First-principles data

crystal  space group  case  method  remark  magnetic moment [μB/atom]
Co4 Ga5 Mn1(110) surface  P4/mmm, #123  thickness t = 5.9 Å  DFT (LDA)  doubtful  0.3
Fe2 Hf1 Si2  Pbcm, #57  -  TM  -  0.2
La3 Mn2 N5(100) surface  Immm, #71  thickness t = 3.6 Å  DFT-PBEsol  not the ground state  0.8
Cu1 Mn1 Zn3 Zr1  R3m, #160  -  DFT-r2SCAN  -  0.3
Cr1 Fe2 Pd8(001) surface  C2/m, #12  thickness t = 11.6 Å  DFT-PBEsol  not the ground state  1.0
Fe4 Hf5 Mn1(110) surface  P4/mmm, #123  thickness t = 8.8 Å  r2SCAN+rVV10  -  0.6
L12 FePd3(311) surface  -  thickness t = 6.9 Å  DFT-HSE06  doubtful: the cells may be in different spin or electronic states, so their differences needn't come from the stated change  1.1
Nb2 O8 Ta1 V1  Imm2, #44  -  DFT-PBEsol  not the ground state  0.2
Co2 Mn1 Ni12  C2/m, #12  -  DFT-r2SCAN  -  1.0
U2Co2Al  P4/mbm  (100) surface, 3.5 Å film  PBEsol+SOC  -  0.2
Fe1 Se2 Tl1(100) surface  C2/m, #12  thickness t = 5.1 Å  DFT-PBEsol  -  0.2
Ru3CoAl4  I4/mmm  (100) surface, 6.2 Å film  r2SCAN+rVV10  -  0.2
Mn1 Nb1 O4(100) surface  I-4m2, #119  thickness t = 5.8 Å  DFT-PBEsol  -  0.7
Ge1 Mn1 Zr1  -  (001) film, slab thickness of about 14 Å, indexed in the ordered cell, Zr atoms nearest the surface replaced with Ta  SOGGA  -  0.1
Co4 Zn1  I4/m, #87  -  DFT (LDA)  -  1.1
Ag1 In2 Mn1 Se4  I-42m, #121  -  AM05  -  0.5
Cr4 Fe1 Nb5(110) surface  P4/mmm, #123  thickness t = 4.3 Å  HSE03  -  0.9
tetragonal MnRh2Sb(100) surface  -  thickness t = 8.2 Å  r2SCAN+rVV10  -  1.2
Cu1 Ni3  P4/mmm, #123  -  vdW-DF-cx  -  0.4
B2 Fe5 Ga1  I4/mcm, #140  -  DFT-r2SCAN  -  1.5
Ge2 La1 Mn1 Pd1(100) surface  I-4m2, #119  thickness t = 8.5 Å  DFT-r2SCAN  -  0.8
CuB2C8N8  C2/m  sheet, 2 layers  HSEsol  -  0.1
CrGeO4  I41md  (110) surface, 4.4 Å film  DFT-PBEsol  -  0.3
Cr1 Zn3 Zr4(110) surface  P4/mmm, #123  thickness t = 4.6 Å  DFT-HSE06  -  0.0
Ca2 Cr3 O8(110) surface  C2/m, #12  thickness t = 15.3 Å  DFT-HSE06  -  0.5
Co(10-10) surface  P6/mmm, #191  thickness t = 11.2 Å  DFT-r2SCAN  -  1.8
Cr1 Hf2 N4 Zr1  Pmmm, #47  -  TM  -  0.3
Ag1 Bi1 Cu1 O4  P-1, #2  -  DFT (LDA)  -  0.0
ordered MnPt5As0.5P0.5  I4/mmm, #139  -  DFT-r2SCAN  -  0.7
Co1 Sb2 Y1(101) surface  P4/nmm, #129  thickness t = 7.8 Å  DFT-PBEsol  -  0.1
GdTaO4  P2/c  (010) surface, 5.5 Å film  DFT-r2SCAN  -  1.2
Cu2 F8 Zr1(101) surface  I422, #97  thickness t = 4.7 Å  DFT-r2SCAN  -  0.2